Simulation summary

Within DFT-PBEsol, Ru2Ni3Cu2 (space group R3m) is found to have a lattice constant a of 2.577 Å, a cell parameter along the c axis of 42.86 Å, a ρ_calc of 10.21 g/cm3, an avg. NN distance r_NN of 2.495 Å and a minimum interatomic distance of 2.449 Å. Within PET-OMat-S (machine-learned potential), BaPb₄TeS₄ (space group #44) is found to have a maximum phonon frequency at Γ (simulation cell) of 219.3 cm^-1. V(Sc)× in yttrium scandium iridium telluride Y₃Sc₃IrTe₂ (space group #157) (27-atom cell) was studied in DFT-PBEsol, where its near-Fermi-level density of states (DOS, window half-width ≈ 0.4 eV) equals 0.912 states/eV per atom. Within DFT (r2SCAN), the (100) surface of niobium cobalt phosphide NbCoP (space group #62) (9.1 Å film) is found to have a WF of 4.73 eV. Within AM05, Ag substituting for Cu in YScCu2O4 (space group P-3m1) (1 in 8) (remark: doubtful: it includes the strain energy of another functional's geometry) is found to have a substitution energy E_sub of 0.47 eV. Within hybrid DFT (HSE06), the tungsten molybdenum chromium carbide WMoCrC₃ (space group #156) is found to have a near-Fermi-level density of states (DOS, window half-width ≈ 0.4 eV) of 0.165 states/eV per atom. Bi(Ge) in MgLa₂GeO₆ (space group #148) (1 in 7) was studied in r2SCAN-L, where its theoretical widest band gap in the vicinity of the Fermi level equals 2.054 eV and its theoretical E_LUMO − E_HOMO equals 0.492 eV. Within HISS, the (010) surface of YO2 (space group C2/m) (3.7 Å film) is found to have an electron affinity χ of 1.33 eV. Within DFT (r2SCAN), vanadium replacing U in potassium barium uranium oxide K₄BaU₃O₁₂ (space group #229) (1 in 6) is found to have a total spin moment per cell of 1 Bohr magnetons and a maximum local spin moment of 0.189 Bohr magnetons. Within DFT (r2SCAN), the (001) surface of intermetallic Ba₃Ag₂Zn₄ (space group #12) (8.9 Å film) is found to have a near-Fermi-level density of states (DOS, window half-width ≈ 0.2 eV) of 0.681 states/eV per atom. Within DFT (LDA), a film, in (10-10) orientation, of intermetallic Y₃NiIn₅ (about 13 Å thick (on the ordered crystal's own axes), with Tl for the outermost In) is found to have a WF of 3.84 eV. Within optB88-vdW, the (111) surface of vacancy-ordered double perovskite Cs₂TeCl₆ (12.0 Å film) (remark: doubtful: it includes the strain energy of another functional's geometry) is found to have a surface formation energy of 0.18 J m-2. The (010) surface of MgBi2O4 (space group C2/m) (5.0 Å film) was studied in HSEsol, where its theoretical direct band gap equals 2.729 eV. V(S)× (next to 2 Cr and 1 Ta) in tantalum chromium sulfide Ta₂CrS₆ (space group #12) (36-atom cell, from the pure elements) was studied in rVV10, where its E_form equals 2.49 eV. Within hybrid DFT (HSE06), ordered Ba₀.₅Sr₀.₅F (space group #166) is found to have a theoretical E_gap of 0.00 eV. Within DFT-PBEsol, the (110) surface of intermetallic Ca₃Mg₂Al (space group #123) (5.4 Å film) is found to have a near-Fermi-level density of states (DOS, window half-width ≈ 0.2 eV) of 1.060 states/eV per atom.